Crystal; Space group; Case; Functional; Calculated band gap [eV]
LaFClI; R3m; -1.5% biaxial strain in the (0001) plane; TPSSh; 3.80